[DFT (r2SCAN)] Al4NP3 in R3m (remark: without LO-TO splitting): top optical phonon = 700 cm⁻¹
[DFT (PBE)] LaLuAl2O6 in R32, -1.2% biaxial strain in the (0001) plane: mean electron mass = 1.54 electron masses